Computed values

[rev-vdW-DF2] atomic O on the stepped Rh(211) surface, adsorbate density 5.6 O nm⁻² (4/cell), lowest-energy position of the weakest-bound atom, remaining adsorbates on the surface: height of O relative to the top atomic plane of the clean surface = 0.39 Å, shortest O–Rh distance = 1.94 Å, r(O···O) to the closest other O in the layer = 3.73 Å, Bader net atomic charge Q(O) = -0.78 e
[r2SCAN+rVV10] a free-standing (001) film of 6 cation layers cut from polar orthorhombic (Pca21) HfO2, polar axis c, 1×2 cell, with 2 × (OH⁻ added on the positive face and H⁺ added on the negative face), doped with 1 N for O and 1 F for O per 52 Å² cell, dopants in the outermost cation layer at the polarization's positive face (remark: not checked against measurements; includes a lasting rearrangement of the host; sensitive to the arrangement of H): doping-induced change in the vacuum level difference (positive polar surface minus negative polar surface) = -0.57 eV
[r²SCAN] C-type yttrium oxide, Si–Si defect pair (Si_Y–Si_Y), charge state +2, at the Y site coordinated by 6 O at 2.25–2.33 Å (remark: such values missed their lab check): initial-state O 1s core-level binding energy shift relative to the pristine crystal for an atom 3.5 Å from the defect center (2nd highest value among 3 inequivalent site types at that distance) = 1.06 eV, O 1s binding energy shift from the defect-free crystal in the initial-state approximation, for one atom 3.5 Å from the defect centre (highest value of 3 site types at this distance) = 1.12 eV, initial-state ΔBE(O 1s) vs. defect-free crystal (single atom at r = 4.7 Å from defect center) = -0.20 eV
[HSE06-D3(BJ)//r2SCAN+rVV10] clean Ge(001)-2×1 at an in-plane strain of −3.0%, neutral Pb atom on Ge's site, in-plane supercell area 1.20 nm² (remark: r2SCAN+rVV10 missed its lab check; includes a rearrangement of the surface): layer-9-to-layer-2 segregation energy, negative values favour segregation = -0.41 eV, segregation energy from the ninth to the third atomic layer (under a dimer row), negative if favourable = -0.22 eV, ΔE(9→4) under a dimer row, negative when favorable = 0.06 eV
[transition-state theory on PBEsol with r2SCAN+rVV10's prefactor] a single Sb adatom at a close-packed step of Ir(100) (remark: the same calculation in r2SCAN+rVV10 missed its lab check on barriers): single-path hop rate of a step-attached adatom along the step foot at 25 °C = 55 s⁻¹, single-path hop rate of a step-attached adatom along the step foot at 100 °C = 7900 s⁻¹, single-path hop rate of a step-attached adatom along the step foot at 250 °C = 2.3e+06 s⁻¹, single-path hop rate of a step-attached adatom along the step foot at 400 °C = 5.3e+07 s⁻¹
[transition-state theory on rev-vdW-DF2//r2SCAN+rVV10] α-cristobalite SiO2(101) surface with 4.9 single silanol groups/nm², reaction O-H* + O-AlMe(OiPr)* → (O)2Al(OiPr)* + CH4 (later ligand exchange; following O-H* + AlMe2(OiPr) → O-AlMe(OiPr)* + CH4; the grafted Al is bonded to one O and one OH of the surface), A_cell = 1.63 nm² (remark: r2SCAN+rVV10 missed its lab check on barriers): decadic logarithm of the unimolecular rate constant in s⁻¹ for barrier crossing at 100 °C = 2.8, decadic logarithm of the unimolecular rate constant in s⁻¹ for barrier crossing at 200 °C = 4.9, decadic logarithm of the unimolecular rate constant in s⁻¹ for barrier crossing at 300 °C = 6.2, decadic logarithm of the unimolecular rate constant in s⁻¹ for barrier crossing at 400 °C = 7.2
[r2SCAN+rVV10] 3-atom Mn cluster on TiN(111) capped by 1 ML F occupying the N sites of the following layer, non-reacted adsorption configuration (remark: this method missed its lab check; rests on an intact structure that is metastable against reacting with the surface; its magnetic state differs between methods; an idealized termination): energy of the heaped or upright form relative to the flat-lying form = -0.17 eV
[PBEsol on rescaled r2SCAN geometries] an extra C atom in amorphous MoN, in one cell, at the highest saddle of the easiest endless path, with nearby atoms N 1.95, N 1.97, Mo 2.01, Mo 2.10, Mo 2.15 Å away, without zero-point energy (remark: not checked against measurements; for H in metallic glasses such barriers are mostly above the measured ones; a learned potential made the glass): EP per atom, from diamond = 3.32 eV
[LC-ωPBE-D3(BJ)/SMD//B3LYP-D4] the aqueous oxidation of the Si-Si bond of SiF2-Si on an edge of a ten-atom cage cut from silicon and capped with H, as on a (100) face (a cluster model of silicon) by ClO⁻, 3 further explicit waters, etchant at 1 mol/L, one-step oxidation (remark: this method missed its lab check; the change with temperature is unreliable; rough, as its top isn't a saddle; only the oxidant's O transfer was searched, and its Cl transfer may be much faster): log10 of the pseudo-first-order Eyring rate constant per bond in s⁻¹ at 80 °C and 1 mol/L etchant = 5.0
[r2SCAN+rVV10 on rev-vdW-DF2 geometries] bare Au(111) substrate, ordered monolayer of C6H6O (R-OH → RO* + ½ H2, R = phenyl), 4.58 molecules/nm², 2 per cell (remark: this kind of calculation missed its lab check; such changes were mostly too negative; without the herringbone reconstruction): work function change upon coating = -0.47 eV
[r²SCAN] amorphous indium-zinc oxide (2:1 In:Zn), O atom (bonded to 1 In and 3 Zn; 3.48 Å from the defect) at an O vacancy (charge 0; the missing O was bonded to 1 In and 2 Zn; nearest metals Zn at 1.7 Å, In at 1.8 Å, Zn at 2.4 Å, In at 3.5 Å and In at 3.5 Å) (remark: such values missed their lab check; a learned potential made the glass; includes a lasting rearrangement of the glass): nuclear quadrupole coupling constant C_Q of ¹⁷O = -3.56 MHz, ηQ = 0.48
[rev-vdW-DF2] clean RuO2(110), ordered monolayer of the sulfonic acid C6H6O3S (R-SO3H → RSO3* + H*, R = phenyl, H* on a surface anion), 2.55 molecules/nm², 1 per cell (remark: this kind of calculation missed its lab check; r2SCAN+rVV10's magnetism here may be an artefact; such tilts were far too large; without spin, though the layer may be magnetic): chain tilt θt away from the perpendicular to the surface = 55 deg
[HSE06 on r2SCAN geometries] amorphous gallium-zinc oxide (1:1 Ga:Zn), O atom (bonded to 1 Ga and 3 Zn; 3.50 Å from the defect) at an O vacancy holding one H (charge +1; as H on metal; the missing O was bonded to 1 Ga and 2 Zn; nearest metals Zn at 2.0 Å, Ga at 2.1 Å, Zn at 2.3 Å, Ga at 2.9 Å and Ga at 3.2 Å) (remark: such values missed their lab check; a learned potential made the glass): nuclear quadrupole coupling constant C_Q of ¹⁷O = -2.22 MHz
[r²SCAN] amorphous gallium-zinc oxide (5:1 Ga:Zn), O atom (bonded to 2 Ga and 1 Zn; to 3 Ga and 1 Zn without the defect; 3.12 Å from the defect) at interstitial H (charge +1; as a hydroxyl; nearest metals Ga at 2.4 Å, Ga at 2.5 Å, Ga at 2.7 Å, Ga at 3.1 Å and Ga at 3.4 Å) (remark: not checked against measurements; a learned potential made the glass; includes a lasting rearrangement of the glass; without the cell's charged background, about 0.2 eV higher per unit of positive charge; with the core hole its sign may differ): initial-state O 1s binding energy relative to the average for oxygen in the defect-free film = -0.11 eV, initial-state O 1s core-level binding energy shift relative to the same atom in the defect-free structure = -0.01 eV
[HSE06] interstitial H atom near the interface of a GeO2 layer on Ge(001), z = 5.0 Å into a-GeO2 (z = 0 at interface 1), nearest bonded atoms 1 O at q = +1 and 1 O at q = -1 (remark: one site in one model; a metastable level; the H stays a proton, with its electrons on the stack's own atoms; not converged with the cell's size; its depth differs with its charge; this method missed its lab check): trap energy ET − EV for the +1/0 transition, referenced to the Ge valence band = 0.42 eV, energy from the +1/0 defect level up to the conduction band minimum of germanium = 0.25 eV, Fermi level above the amorphous GeO2 VBM at which charge states +1 and 0 have equal formation energy = 3.82 eV, trap depth below the conduction band of amorphous GeO2, +1/0 transition = 1.36 eV
[r2SCAN with half a core hole] In-Ga-Zn oxide (amorphous, 2:1:1 metal atomic ratio), O atom (of a hydroxyl; neighbours Ga at 1.98 Å (which has 4 O), Zn at 2.26 Å (5 O), In at 2.28 Å (6 O); H at 1.016 Å; 1.02 Å from the defect) at interstitial H (charge +1; as a hydroxyl; nearest metals Ga at 2.3 Å, Zn at 2.5 Å, In at 2.7 Å, Ga at 2.7 Å and Zn at 2.8 Å), 1 eV broadening, energies calibrated against the measured ZnO peak (remark: not checked against measurements; a learned potential made the glass): maximum cross-section σ_max of the 1st of 2 O K-edge absorption peaks = 1.27 Mb, O K-edge absorption cross section at the 2nd of 2 peaks = 1.18 Mb
[PBEsol ΔSCF on r2SCAN+rVV10 geometries] adsorbate-free Mo(110), Ni atom (in C10H9Ni; bonded to 4 C, and to 4 Mo of the surface) of reacted NiCp2 (split into C10H9Ni (on Mo) and H (on Mo)), surface coverage 0.89 nm⁻² (remark: its lab check passed, but had no case like this; its calibration, in a metal, may not carry over; other products may be lower; less sure for a transition metal in a compound): Ni 2p3/2 core-level binding energy relative to EF (calibrated against one experimental peak) = 853.21 eV
[TASK] interstitial F near the interface of amorphous HfO2 on amorphous InGaZn4O7, 0.4 Å into the amorphous InGaZn4O7 from interface 2, bonded to 2 Hf at charge +1, bonded to 1 Hf at charge -1 (remark: one site in one model; includes a wider rearrangement of the stack; involves a charge at which the stack's own anions bond to each other; the defect moves or rebonds away from this site; not converged with the cell's size; its depth differs with its charge; the same calculation in HSE06 missed its lab check): Hubbard U of the defect level, U_eff, with q = 0 as the middle charge state = -1.25 eV
[PBEsol ΔSCF on HSE06 geometries] As-terminated In0.5Ga0.5As(001) capped with Al2O3, Ga atom (bonded to 3 As at 2.45 to 2.57 Å and 1 S at 2.52 Å; bonded to the added S; 2.6 Å into the In0.5Ga0.5As from the interface) at an As dangling bond (backed by one As, one Ga and one In) with S in place of the As (charge 0; 1.3 Å into the In0.5Ga0.5As from the interface) in a stack (remark: atoms' shifts narrowly missed their lab check; one small model of the interface; the alloy is an ordered stand-in): EB(Ga 2p) − ⟨EB⟩(Ga 2p inside defect-free In0.5Ga0.5As) = 0.11 eV, gallium 2p chemical shift excluding final-state screening, referred to the average photoemission line inside the In0.5Ga0.5As without the defect = 0.03 eV, Ga 2p final-state shift vs. the average peak position in the interior of the pristine In0.5Ga0.5As = 0.08 eV
[HSE06 on r2SCAN geometries] amorphous In-Zn oxide (In:Zn = 1:5), In atom (bonded to 6 O; 2.88 Å from the defect) at interstitial H (charge +1; as a hydroxyl; nearest metals Zn at 2.4 Å, Zn at 2.4 Å, Zn at 2.5 Å, Zn at 2.8 Å and Zn at 2.8 Å) (remark: such values missed their lab check, which had only other elements; a learned potential made the glass): quadrupole coupling constant C_Q of ¹¹⁵In = -156 MHz
[PBE0-D3(BJ)/SMD//B3LYP-D4] reaction of Si(CH3)2(OSiH3)(CH2CH3) with H2O in water to give Si(OH)(CH3)2(CH2CH3) and SiH3(OH), 1 mol dm⁻³ in pure water, undissociated forms, no explicit solvent (remark: checked against only a few measurements): reaction free energy at 25 °C = 9.1 kJ mol⁻¹
[optB88-vdW on rev-vdW-DF2 geometries] bare rutile GeO2(110), ordered monolayer of the thiol C8H18S (R-SH → RS* + H*, R = octyl, H* on a surface anion), 2.8 molecules per nm², 1 per cell (remark: this kind of calculation missed its lab check; sensitive to the slab's thickness; such changes were mostly too negative): vacuum level shift ΔE_vac on coating, excluding band bending = -1.78 eV
[G0W0@ωB97X-D3(BJ)//ωB97X-D3(BJ)] gaseous HI, name: hydrogen iodide (remark: not checked against measurements): ionization energy of occupied level 3, counted from the highest, degenerate levels grouped = 21.9 eV
[r2SCAN+rVV10] N/Al(100) with 9.4 N atoms nm⁻² adsorbed on the originally clean surface, 1.27 nm² slab cell (remark: a rebuilt layer, which a real surface needn't reach): mean q_Bader(Al) before modification, lifted surface Al bonded to 3 added N atoms = 0.00 e, Bader charge after modification (mean), lifted surface Al bonded to 3 added N = 2.45 e, initial (pre-modification) average length of the surviving Al–Al back bonds of a lifted surface Al that gains 3 N from the added atoms = 2.820 Å, post-modification mean bond distance of intact back bonds to Al for lifted surface Al coordinated by 3 added N = 3.075 Å
[r²SCAN] monoclinic gallium oxide, Mg–S defect pair (Mg_Ga–S_O), charge +3, at a 6-fold site of Ga and a 3-fold site of O, C1 symmetry, local vibrational mode: the highest of 2, mainly a stretch of O-S (remark: its lab check passed, but had no case like this; may lie within the host's longitudinal optical band): Δω_harm (³²S → ³⁴S, defect S atom) = -7.2 cm^-1, harmonic wavenumber shift Δν for ¹⁸O-for-¹⁶O substitution at one oxygen atom 1.60 Å from the defect's sulfur = -26.4 cm^-1
[r2SCAN+rVV10] layered hexagonal phase of AlN containing calcium at 16.7% and hafnium at 16.7% of the cation sites, constrained to stay flat, in-plane lattice fixed to that of wurtzite (0001) at -1% biaxial strain, one Al32Ca8Hf8N48 special quasirandom structure: unit-cell volume per cation site = 21.76 Å^3, c/a = 1.444, average in-plane stress (positive = tensile, negative = compressive) = -26.0 GPa
[HSE06] wurtzite AlN (P63mc), Ge on Al's site next to interstitial N, charge +1, spin 1/2, about Cs symmetry, nucleus: N with 4 Al at 1.85 to 1.91 Å, 3.64 Å from the atom with the most spin, mean of 2 alike: ¹⁴N Fermi contact hyperfine constant = 3.92 MHz, dipolar hyperfine coupling T of ¹⁴N (A∥ = A_iso + 2T) = 1.49 MHz, quadrupolar coupling constant CQ for nitrogen-14 = -0.66 MHz, quadrupolar asymmetry parameter ηQ = 0.31, ∫(ρ↑ − ρ↓) dV over the atom's Voronoi cell = 0.025 electrons, integrated s spin density inside the atomic PAW sphere = 0.002 electrons
[ωB97X-D3(BJ)] gas-phase TS for protolytic formation of Si(NH2)2(OCH3)2 from Si(NH2)(OCH3)3 and NH3 with release of CH3OH, singlet reaction channel: unsigned imaginary frequency νi = 1126 cm^-1, Hirshfeld charge of the first reactant fragment = -0.17 e
[PBE0-D3(BJ)/SMD//B3LYP-D4 with 12 explicit outer waters] acid dissociation [Cd(CH2N5)(H2O)5]⁺ ⇌ [Cd(CH2N5)(OH)(H2O)4] + H⁺ in water, ligand, in any protonation state: 5-aminotetrazolate (remark: the same calculation in ωB97M-V/SMD missed its lab check; the method's mean absolute error on like measurements is 2.2 log units): pK_a at 25 °C = 7.7
[r²SCAN] In-Ga-Zn oxide (amorphous, 1:1:4 metal atomic ratio), H atom (neighbours Zn at 1.73 Å (which has 3 O), In at 1.94 Å (5 O); nearest O at 2.70 and 2.75 Å) at an O vacancy holding one H (charge 0; as H on metal; the missing O was bonded to 1 In and 2 Zn; nearest metals Zn at 1.6 Å, In at 2.1 Å, In at 2.5 Å, Ga at 3.0 Å and Zn at 3.0 Å) (remark: not checked against measurements; a learned potential made the glass; this form is never the stable one in HSE06): A_iso(¹H) = 116 MHz, weakest principal hyperfine coupling to the hydrogen-1 nucleus = 112 MHz, ¹H hyperfine coupling tensor principal component (intermediate in magnitude) = 114 MHz, A_max(¹H) (hyperfine principal value of largest magnitude) = 121 MHz
[r2SCAN with a full core hole] a-InGaZnO4, O atom (neighbours Ga at 1.87 Å (which has 4 O), In at 2.09 Å (6 O), In at 2.22 Å (6 O)), defect-free, melt-quenched sample 8, broadened by 1 eV, energy scale aligned to the experimental peak of ZnO (remark: such values missed their lab check; a learned potential made the glass): leading-edge position of the O K-edge XAS at σ_abs = 0.25 Mb = 531.51 eV, absorption-weighted mean photon energy ⟨E⟩ at the O K edge from 528 to 548 eV = 538.54 eV, O K-edge XAS peak position (1st of 3 peaks) = 533.1 eV, energy of the 2nd of 3 peaks in the O K-edge XANES = 537.0 eV, O K-edge XANES peak position (peak 3 of 3) = 545.2 eV
[r2SCAN + transition-state theory with a kT/h prefactor] regular O atom near the interface of SiO2 on Si0.75Ge0.25(001) strained to Si, 0.5 Å into the amorphous SiO2 from interface 1, total charge +1, reaction: H in a bond of the channel → H on the interface's O (remark: one path at one site in one model; the reactants have a lower arrangement; not checked against measurements): common logarithm of the forward rate coefficient in s⁻¹, with zero-point correction, at 125 °C = -4.5, common logarithm of the forward rate coefficient in s⁻¹, with zero-point correction, at 400 °C = 2.8